Computed values

scalar-relativistic r2SCAN predicts that an isolated pair of neutral Na and P atoms (lowest electronic state found, spin-unrestricted) has a spin-squared expectation value ⟨S²⟩ at 2.4 Å of 2.02.
scalar-relativistic r2SCAN predicts that the Al–V pair (neutral atoms, isolated) (lowest electronic state found, unrestricted calculation) has a spin-squared expectation value ⟨S²⟩ at 1 Å of 2.69, a spin-squared expectation value ⟨S²⟩ at 1.1 Å of 2.24, a spin-squared expectation value ⟨S²⟩ at 1.2 Å of 2.13, a spin-squared expectation value ⟨S²⟩ at 1.3 Å of 2.03, a spin-squared expectation value ⟨S²⟩ at 1.4 Å of 2.04 and a spin-squared expectation value ⟨S²⟩ at 1.5 Å of 2.11.
scalar-relativistic r2SCAN gives the Sc–Sr pair (neutral atoms, isolated) (lowest electronic state found, unrestricted calculation) a spin-squared expectation value ⟨S²⟩ at 2 Å of 3.79, a spin-squared expectation value ⟨S²⟩ at 2.2 Å of 3.78, a spin-squared expectation value ⟨S²⟩ at 2.4 Å of 3.84, a spin-squared expectation value ⟨S²⟩ at 2.6 Å of 1.89, a spin-squared expectation value ⟨S²⟩ at 2.8 Å of 1.92 and a spin-squared expectation value ⟨S²⟩ at 3 Å of 1.94.
scalar-relativistic r2SCAN predicts that the Li–K pair (neutral atoms, isolated) (lowest electronic state found, unrestricted calculation) has a spin-squared expectation value ⟨S²⟩ at 0.25 Å of 2.00, a spin-squared expectation value ⟨S²⟩ at 0.3 Å of 2.00, a spin-squared expectation value ⟨S²⟩ at 0.35 Å of 2.00, a spin-squared expectation value ⟨S²⟩ at 0.4 Å of 2.00, a spin-squared expectation value ⟨S²⟩ at 0.45 Å of 2.00 and a spin-squared expectation value ⟨S²⟩ at 0.5 Å of 2.00.
scalar-relativistic r2SCAN gives an isolated pair of neutral He and Al atoms (lowest electronic state found, spin-unrestricted) a spin-squared expectation value ⟨S²⟩ at 0.05 Å of 3.75, a spin-squared expectation value ⟨S²⟩ at 0.07 Å of 3.75, a spin-squared expectation value ⟨S²⟩ at 0.1 Å of 3.75, a spin-squared expectation value ⟨S²⟩ at 0.125 Å of 3.75, a spin-squared expectation value ⟨S²⟩ at 0.15 Å of 3.75 and a spin-squared expectation value ⟨S²⟩ at 0.2 Å of 3.75.
scalar-relativistic r2SCAN predicts that the Sr–Os pair (neutral atoms, isolated) (lowest electronic state found, unrestricted calculation) has a spin-squared expectation value ⟨S²⟩ at 0.35 Å of 2.11, a spin-squared expectation value ⟨S²⟩ at 0.4 Å of 2.01, a spin-squared expectation value ⟨S²⟩ at 0.45 Å of 0.00, a spin-squared expectation value ⟨S²⟩ at 0.5 Å of 0.00, a spin-squared expectation value ⟨S²⟩ at 0.6 Å of 0.00 and a spin-squared expectation value ⟨S²⟩ at 0.7 Å of 0.00.
scalar-relativistic r2SCAN gives the Zr–Nb pair (neutral atoms, isolated) (lowest electronic state found, unrestricted calculation) a spin-squared expectation value ⟨S²⟩ at 1.3 Å of 0.75, a spin-squared expectation value ⟨S²⟩ at 1.4 Å of 0.75, a spin-squared expectation value ⟨S²⟩ at 1.5 Å of 0.75, a spin-squared expectation value ⟨S²⟩ at 1.6 Å of 0.75, a spin-squared expectation value ⟨S²⟩ at 1.8 Å of 1.76 and a spin-squared expectation value ⟨S²⟩ at 2 Å of 3.79.
scalar-relativistic r2SCAN predicts that an isolated pair of neutral Li and I atoms (lowest electronic state found, spin-unrestricted) has a spin-squared expectation value ⟨S²⟩ at 0.8 Å of 0.00, a spin-squared expectation value ⟨S²⟩ at 0.9 Å of 0.00, a spin-squared expectation value ⟨S²⟩ at 1 Å of 0.00, a spin-squared expectation value ⟨S²⟩ at 1.1 Å of 0.00, a spin-squared expectation value ⟨S²⟩ at 1.2 Å of 0.00 and a spin-squared expectation value ⟨S²⟩ at 1.3 Å of 0.00.
scalar-relativistic r2SCAN gives the Ti–I pair (neutral atoms, isolated) (lowest electronic state found, unrestricted calculation) a spin-squared expectation value ⟨S²⟩ at 2 Å of 3.77, a spin-squared expectation value ⟨S²⟩ at 2.2 Å of 3.77 and a spin-squared expectation value ⟨S²⟩ at 2.4 Å of 3.77.
scalar-relativistic r2SCAN gives the Ge–Au pair (neutral atoms, isolated) (lowest electronic state found, unrestricted calculation) a spin-squared expectation value ⟨S²⟩ at 1.4 Å of 0.76, a spin-squared expectation value ⟨S²⟩ at 1.5 Å of 0.76, a spin-squared expectation value ⟨S²⟩ at 1.6 Å of 0.76, a spin-squared expectation value ⟨S²⟩ at 1.8 Å of 0.76, a spin-squared expectation value ⟨S²⟩ at 2 Å of 0.76 and a spin-squared expectation value ⟨S²⟩ at 2.2 Å of 0.76.
scalar-relativistic r2SCAN predicts that the Se–Hf pair (neutral atoms, isolated) (lowest electronic state found, unrestricted calculation) has a spin-squared expectation value ⟨S²⟩ at 0.35 Å of 0.00, a spin-squared expectation value ⟨S²⟩ at 0.4 Å of 0.00, a spin-squared expectation value ⟨S²⟩ at 0.45 Å of 0.00, a spin-squared expectation value ⟨S²⟩ at 0.5 Å of 0.00, a spin-squared expectation value ⟨S²⟩ at 0.6 Å of 0.00 and a spin-squared expectation value ⟨S²⟩ at 0.7 Å of 0.00.
scalar-relativistic r2SCAN gives the Rb–Rh pair (neutral atoms, isolated) (lowest electronic state found, unrestricted calculation) a spin-squared expectation value ⟨S²⟩ at 0.3 Å of 0.00, a spin-squared expectation value ⟨S²⟩ at 0.35 Å of 2.00, a spin-squared expectation value ⟨S²⟩ at 0.4 Å of 1.00, a spin-squared expectation value ⟨S²⟩ at 0.45 Å of 2.00, a spin-squared expectation value ⟨S²⟩ at 0.5 Å of 2.00 and a spin-squared expectation value ⟨S²⟩ at 0.6 Å of 0.58.
scalar-relativistic r2SCAN gives an isolated pair of neutral Cr and Cu atoms (lowest electronic state found, spin-unrestricted) a spin-squared expectation value ⟨S²⟩ at 0.25 Å of 3.76, a spin-squared expectation value ⟨S²⟩ at 0.3 Å of 3.78, a spin-squared expectation value ⟨S²⟩ at 0.35 Å of 3.76, a spin-squared expectation value ⟨S²⟩ at 0.4 Å of 3.76, a spin-squared expectation value ⟨S²⟩ at 0.45 Å of 0.75 and a spin-squared expectation value ⟨S²⟩ at 0.5 Å of 3.77.
scalar-relativistic r2SCAN predicts that the S–In pair (neutral atoms, isolated) (lowest electronic state found, unrestricted calculation) (remark: the basis may hold a barely bound electron too tightly) has a spin-squared expectation value ⟨S²⟩ at 0.45 Å of 0.75.
scalar-relativistic r2SCAN predicts that an isolated pair of neutral Rh atoms (lowest electronic state found, spin-unrestricted) has a spin-squared expectation value ⟨S²⟩ at 0.35 Å of 6.00, a spin-squared expectation value ⟨S²⟩ at 0.4 Å of 2.02, a spin-squared expectation value ⟨S²⟩ at 0.45 Å of 2.02, a spin-squared expectation value ⟨S²⟩ at 0.5 Å of 6.02, a spin-squared expectation value ⟨S²⟩ at 0.6 Å of 2.67 and a spin-squared expectation value ⟨S²⟩ at 0.7 Å of 2.14.
scalar-relativistic r2SCAN gives an isolated pair of neutral N and Al atoms (lowest electronic state found, spin-unrestricted) a spin-squared expectation value ⟨S²⟩ at 0.07 Å of 2.00, a spin-squared expectation value ⟨S²⟩ at 0.1 Å of 2.00, a spin-squared expectation value ⟨S²⟩ at 0.125 Å of 0.57, a spin-squared expectation value ⟨S²⟩ at 0.15 Å of 0.00, a spin-squared expectation value ⟨S²⟩ at 0.2 Å of 0.00 and a spin-squared expectation value ⟨S²⟩ at 0.25 Å of 0.00.
scalar-relativistic r2SCAN predicts that the Al–Sn pair (neutral atoms, isolated) (lowest electronic state found, unrestricted calculation) has a spin-squared expectation value ⟨S²⟩ at 0.6 Å of 0.76, a spin-squared expectation value ⟨S²⟩ at 0.7 Å of 0.77, a spin-squared expectation value ⟨S²⟩ at 0.8 Å of 0.76, a spin-squared expectation value ⟨S²⟩ at 0.9 Å of 0.76, a spin-squared expectation value ⟨S²⟩ at 1 Å of 0.76 and a spin-squared expectation value ⟨S²⟩ at 1.1 Å of 0.76.
scalar-relativistic r2SCAN gives the Cu–Y pair (neutral atoms, isolated) (lowest electronic state found, unrestricted calculation) a spin-squared expectation value ⟨S²⟩ at 2 Å of 2.01 and a spin-squared expectation value ⟨S²⟩ at 2.2 Å of 0.71.
scalar-relativistic r2SCAN predicts that the W–Pb pair (neutral atoms, isolated) (lowest electronic state found, unrestricted calculation) has a spin-squared expectation value ⟨S²⟩ at 1 Å of 0.00, a spin-squared expectation value ⟨S²⟩ at 1.1 Å of 0.00, a spin-squared expectation value ⟨S²⟩ at 1.2 Å of 2.01, a spin-squared expectation value ⟨S²⟩ at 1.3 Å of 2.02, a spin-squared expectation value ⟨S²⟩ at 1.4 Å of 2.03 and a spin-squared expectation value ⟨S²⟩ at 1.5 Å of 2.26.
scalar-relativistic r2SCAN gives the He–Ti pair (neutral atoms, isolated) (lowest electronic state found, unrestricted calculation) a spin-squared expectation value ⟨S²⟩ at 0.05 Å of 12, a spin-squared expectation value ⟨S²⟩ at 0.07 Å of 12, a spin-squared expectation value ⟨S²⟩ at 0.1 Å of 12, a spin-squared expectation value ⟨S²⟩ at 0.125 Å of 6.00, a spin-squared expectation value ⟨S²⟩ at 0.15 Å of 6.00 and a spin-squared expectation value ⟨S²⟩ at 0.2 Å of 6.00.
scalar-relativistic r2SCAN gives the Sn–Hg pair (neutral atoms, isolated) (lowest electronic state found, unrestricted calculation) a spin-squared expectation value ⟨S²⟩ at 0.4 Å of 2.01, a spin-squared expectation value ⟨S²⟩ at 0.45 Å of 0.00, a spin-squared expectation value ⟨S²⟩ at 0.5 Å of 0.00, a spin-squared expectation value ⟨S²⟩ at 0.6 Å of 2.01, a spin-squared expectation value ⟨S²⟩ at 0.7 Å of 0.00 and a spin-squared expectation value ⟨S²⟩ at 0.8 Å of 0.00.
scalar-relativistic r2SCAN gives an isolated pair of neutral Li and Ga atoms (lowest electronic state found, spin-unrestricted) a spin-squared expectation value ⟨S²⟩ at 0.07 Å of 2.01, a spin-squared expectation value ⟨S²⟩ at 0.1 Å of 2.01, a spin-squared expectation value ⟨S²⟩ at 0.125 Å of 2.01, a spin-squared expectation value ⟨S²⟩ at 0.15 Å of 2.01, a spin-squared expectation value ⟨S²⟩ at 0.2 Å of 2.01 and a spin-squared expectation value ⟨S²⟩ at 0.25 Å of 2.01.
scalar-relativistic r2SCAN predicts that the Sr–W pair (neutral atoms, isolated) (lowest electronic state found, unrestricted calculation) has a spin-squared expectation value ⟨S²⟩ at 2.4 Å of 6.35, a spin-squared expectation value ⟨S²⟩ at 2.6 Å of 12.04 and a spin-squared expectation value ⟨S²⟩ at 2.8 Å of 12.03.
scalar-relativistic r2SCAN predicts that the Xe–Ir pair (neutral atoms, isolated) (lowest electronic state found, unrestricted calculation) has a spin-squared expectation value ⟨S²⟩ at 0.9 Å of 0.75, a spin-squared expectation value ⟨S²⟩ at 1 Å of 0.75, a spin-squared expectation value ⟨S²⟩ at 1.1 Å of 0.75, a spin-squared expectation value ⟨S²⟩ at 1.2 Å of 0.75, a spin-squared expectation value ⟨S²⟩ at 1.3 Å of 0.75 and a spin-squared expectation value ⟨S²⟩ at 1.4 Å of 0.76.
scalar-relativistic r2SCAN gives the Ti–Ni pair (neutral atoms, isolated) (lowest electronic state found, unrestricted calculation) a spin-squared expectation value ⟨S²⟩ at 0.5 Å of 2.01, a spin-squared expectation value ⟨S²⟩ at 0.6 Å of 2.01, a spin-squared expectation value ⟨S²⟩ at 0.7 Å of 2.02, a spin-squared expectation value ⟨S²⟩ at 0.8 Å of 2.02, a spin-squared expectation value ⟨S²⟩ at 0.9 Å of 2.03 and a spin-squared expectation value ⟨S²⟩ at 1 Å of 2.03.
scalar-relativistic r2SCAN predicts that a system of two uncharged Bi atoms in free space (lowest electronic state found, unrestricted calculation) has a spin-squared expectation value ⟨S²⟩ at 0.45 Å of 0.00, a spin-squared expectation value ⟨S²⟩ at 0.5 Å of 6.01, a spin-squared expectation value ⟨S²⟩ at 0.6 Å of 0.00, a spin-squared expectation value ⟨S²⟩ at 0.7 Å of 2.00, a spin-squared expectation value ⟨S²⟩ at 0.8 Å of 6.01 and a spin-squared expectation value ⟨S²⟩ at 0.9 Å of 0.48.
scalar-relativistic r2SCAN predicts that the Ti–Cs pair (neutral atoms, isolated) (lowest electronic state found, unrestricted calculation) has a spin-squared expectation value ⟨S²⟩ at 2.2 Å of 3.84, a spin-squared expectation value ⟨S²⟩ at 2.4 Å of 3.85, a spin-squared expectation value ⟨S²⟩ at 2.6 Å of 3.83 and a spin-squared expectation value ⟨S²⟩ at 2.8 Å of 3.83.
scalar-relativistic r2SCAN gives a system of two uncharged Sb atoms in free space (lowest electronic state found, unrestricted calculation) a spin-squared expectation value ⟨S²⟩ at 1.4 Å of 0.00, a spin-squared expectation value ⟨S²⟩ at 1.5 Å of 0.00, a spin-squared expectation value ⟨S²⟩ at 1.6 Å of 0.00, a spin-squared expectation value ⟨S²⟩ at 1.8 Å of 0.00, a spin-squared expectation value ⟨S²⟩ at 2 Å of 0.00 and a spin-squared expectation value ⟨S²⟩ at 2.2 Å of 0.00.
scalar-relativistic r2SCAN predicts that the Hf–Os pair (neutral atoms, isolated) (lowest electronic state found, unrestricted calculation) has a spin-squared expectation value ⟨S²⟩ at 0.45 Å of 0.00, a spin-squared expectation value ⟨S²⟩ at 0.5 Å of 2.01, a spin-squared expectation value ⟨S²⟩ at 0.6 Å of 2.00, a spin-squared expectation value ⟨S²⟩ at 0.7 Å of 2.00, a spin-squared expectation value ⟨S²⟩ at 0.8 Å of 2.00 and a spin-squared expectation value ⟨S²⟩ at 0.9 Å of 0.54.
scalar-relativistic r2SCAN gives the Se–Pb pair (neutral atoms, isolated) (lowest electronic state found, unrestricted calculation) a spin-squared expectation value ⟨S²⟩ at 0.35 Å of 0.00, a spin-squared expectation value ⟨S²⟩ at 0.4 Å of 2.00, a spin-squared expectation value ⟨S²⟩ at 0.45 Å of 2.18, a spin-squared expectation value ⟨S²⟩ at 0.5 Å of 1.02, a spin-squared expectation value ⟨S²⟩ at 0.6 Å of 2.01 and a spin-squared expectation value ⟨S²⟩ at 0.7 Å of 0.00.
scalar-relativistic r2SCAN gives a system of two uncharged Ge atoms in free space (lowest electronic state found, unrestricted calculation) a spin-squared expectation value ⟨S²⟩ at 1.2 Å of 0.00, a spin-squared expectation value ⟨S²⟩ at 1.3 Å of 0.00, a spin-squared expectation value ⟨S²⟩ at 1.4 Å of 0.00, a spin-squared expectation value ⟨S²⟩ at 1.5 Å of 0.00, a spin-squared expectation value ⟨S²⟩ at 1.6 Å of 0.00 and a spin-squared expectation value ⟨S²⟩ at 1.8 Å of 2.01.
scalar-relativistic r2SCAN predicts that an isolated pair of neutral Cr and Ga atoms (lowest electronic state found, spin-unrestricted) has a spin-squared expectation value ⟨S²⟩ at 2 Å of 9.30, a spin-squared expectation value ⟨S²⟩ at 2.2 Å of 9.45 and a spin-squared expectation value ⟨S²⟩ at 2.4 Å of 8.91.